Task: estimate the r2SCAN meta-GGA result for an O atom (bonded to 1 In, 1 Ga and 1 Zn; 3.16 Å from the defect) at interstitial H (charge -1; as a hydroxyl; nearest metals In at 2.5 Å, In at 2.6 Å, In at 2.8 Å, Zn at 2.8 Å and Ga at 3.0 Å) in amorphous In-Ga-Zn oxide (In:Ga:Zn = 1:1:2) (remark: not checked against measurements; a learned potential made the glass; metals trap two of the electrons, and in HSE06 such forms are almost never as stable as charge +1; includes a lasting rearrangement of the glass; without the cell's charged background, about 0.2 eV higher per unit of positive charge; with the core hole its sign may differ).
Answer: initial-state O 1s binding-energy shift (relative to its element's mean in the defect-free film) -0.13 eV and initial-state O 1s binding-energy shift (relative to the same atom without the defect) 0.07 eV

Q: What does DFT (PBEsol) give for cation-deficient wurtzite Al0.75Sc0.25N with 2.08% of cation sites vacant to compensate Zr on 6.25% of cation sites ((0001) film at -3% biaxial strain, one quasi-random Al32Sc12Zr3N48 cell, single domain) (remark: not checked against measurements)?
A: The elastic constant C11 is 306 GPa, the elastic constant C12 is 170 GPa, the elastic constant C13 is 131 GPa, the elastic constant C33 is 244 GPa and the elastic constant C44 is 77 GPa.

Q: What does ωB97X-D3(BJ) give for gaseous SnH3(vinyl)⁻ (doublet, anion of: trihydrido(vinyl)tin) (remark: the ion is at best metastable)?
A: The largest H-Sn-H angle is 103 degrees.

Q: What does HSE06 on r²SCAN geometries give for an O atom (bonded to 2 In and 2 Ga; 3.23 Å from the defect) at interstitial H (charge -1; as H on metal; nearest metals In at 1.8 Å, In at 2.0 Å, Ga at 2.8 Å, In at 3.0 Å and In at 3.6 Å) in amorphous InGaO_x (In/Ga = 1/2) (remark: such values missed their lab check; a learned potential made the glass; usually not the lowest form at this charge; includes a lasting rearrangement of the glass)?
A: The quadrupole coupling C_Q of ¹⁷O is 2.96 MHz.

Task: estimate the HSE06 (partly with r²SCAN force constants) + T-matrix and Boltzmann transport result for Pb_Si in 3C-SiC in #216 (neutral) (remark: the same calculation in r2SCAN missed its lab check; rough, as it's largely extrapolated to long waves; from a small supercell, whose images affect the defect strongly).
Answer: lattice thermal conductivity at 300 K (1e21 defects/cm³) 46.8 W/(m K)

Q: What does r²SCAN+rVV10 with HSE06 band edges give for H_i in GeAsSe in #52 (remark: a lower state may be missing)?
A: The zero phonon line (hole capture at charge -1) is 1.50 eV, the relaxation energy (hole capture at charge -1) is 0.53 eV and the emission width at 300 K (hole capture at charge -1) is 0.40 eV.

Task: estimate the HSE06 hybrid DFT result for Pd on Zr's site in ZrO2 in Pca21 (with the pure elements as reservoirs) (remark: a hybrid suits this metal reservoir poorly; not checked against measurements).
Answer: formation energy with Fermi level at valence band top (charge -2) 15.78 eV, formation energy with Fermi level at valence band top (charge -3) 19.46 eV and formation energy with Fermi level at valence band top (charge -4) 23.66 eV

Task: estimate the harmonic transition-state theory on RPBE//rev-vdW-DF2 result for the reaction HN(CH3)2* → N(CH3)2* + H* on Si-terminated tetragonal MoSi2(112) precovered with 14.5 Si per nm² (1.24 nm² cell) (remark: the layer is metastable).
Answer: log10 of the backward rate constant in s⁻¹ (300 °C, per site at unit coverages) -1.7 and log10 of the reaction probability per collision from the gas (300 °C) -5.1

Task: estimate the r²SCAN ΔSCF result for an N atom (bonded to 6 Ti at 2.10 to 2.12 Å; 4.3 Å into the electrode from the electrode's outer plane) in a stack of TiN(001)/amorphous ZrO2/TiN(001) with an excess of 5.2 O atoms nm⁻² (remark: atoms' shifts narrowly missed their lab check; one small model of the interface).
Answer: core-level N 1s binding energy (from the Fermi level, calibrated to one measured line) 397.27 eV and core-level N 1s binding-energy shift (relative to the mean line inside the electrode) 0.00 eV

Q: What does rev-vdW-DF2 give for Cl in place of one Zr atom 4.6 Å below the Si-terminated ZrSi2(021) surface (axes c < a < b, Cl relaxes off the site)?
A: The height of Cl above the clean surface's top atoms is -3.83 Å, the displacement of Cl from the lattice site is 1.02 Å, the distance from Cl to the nearest Si is 2.42 Å, the Bader charge of Cl is -0.75 e and the largest displacement of a host atom is 0.95 Å.

Task: estimate the DD-r²SCAN result for Ni_Ti in anatase TiO2 in #141 (in its lowest form at each charge) (remark: the supercell may bias an open shell's anisotropy; not checked against measurements).
Answer: lowest principal value of the elastic dipole (positive if it expands the crystal) (charge -2, Fermi level at the valence band top) -0.3 eV, middle principal value of the elastic dipole (positive if it expands the crystal) (charge -2, Fermi level at the valence band top) 8.4 eV and highest principal value of the elastic dipole (positive if it expands the crystal) (charge -2, Fermi level at the valence band top) 8.4 eV

Q: What does transition-state theory on rev-vdW-DF2//r²SCAN+rVV10 give for the reaction O-H* + HfCl4 → O-HfCl3* + HCl at a full inhibitor layer of (dimethylamino)trimethylsilane (bound by SiMe3(NMe2) + H* → SiC3H9* + C2H7N; 2.5 per nm²), less one molecule per cell, on a-Si2N2O with mixed termination (1.7 NH2 + 3.4 OH + 3.4 NH per nm²) (1.18 nm² cell, gas at 10 Pa) (remark: not checked against measurements; its edge-sharing tetrahedra may be unusually reactive; no saddle was found; one patch of a glass that a learned potential made; the products lie above the transition state; the slab has a lower form; with estimated vibrations)?
A: The log10 of the reaction probability per collision (250 °C) is -3.1.

Q: What does transition-state theory on HSE06-D3(BJ)//r²SCAN+rVV10 with a CCSD(T) cluster correction give for the reaction SiH3Cl(g) → SiH2Cl* + H* (dissociative adsorption) at two bonded surface atoms (bare Si and bare Si) on H-covered Si(110) surface, apart from the reacting sites (1.25 nm² cell) (remark: r2SCAN+rVV10 missed its lab check on barriers)?
A: The log10 of the rate constant of crossing the barrier in s⁻¹ (from the adsorbed state, 800 °C) is 10.7 and the log10 of the rate constant of crossing the barrier in s⁻¹ (from the adsorbed state, 1000 °C) is 10.9.

Q: What does HSE06-D3(BJ)//r²SCAN+rVV10 give for the reaction O-[C8H11O2Si]* + Ru(EtCp)2 → O-Ru(EtCp)* + [C8H11O2Si]EtCp (Ru(EtCp)2 = bis(ethylcyclopentadienyl)ruthenium) at a full inhibitor layer of trimethoxy(phenyl)silane (bound by SiPh(OMe)3 + H* → SiC8H11O2* + CH4O; 2.1 per nm²) on a-SiO2 (4.1 OH/nm²) (1.45 nm² cell) (remark: not checked against measurements; a higher saddle may lie on the way; from a constrained structure, not a true saddle; one patch of a glass that a learned potential made; the slab has a lower form)?
A: The transition-state energy (relative to the separated reactants) is 3.42 eV and the activation barrier (from the adsorbed state) is 4.19 eV.

Q: What does ωB97X-D3(BJ) give for gaseous Sn(O)Me2 (name: dimethyloxotin)?
A: The zero-point energy is 2.027 eV.

Q: What does HSE06 hybrid DFT give for Mo-substitutional Cu in freestanding ML 2H-MoTe2 (remark: such values missed their lab check)?
A: The transition level above valence band (+2/+1) is -0.35 eV, the transition level below conduction band (+2/+1) is 1.92 eV, the transition level relative to the vacuum level (+2/+1) is -5.56 eV, the transition level above valence band (+1/0) is 0.31 eV, the transition level below conduction band (+1/0) is 1.26 eV and the transition level relative to the vacuum level (+1/0) is -4.91 eV.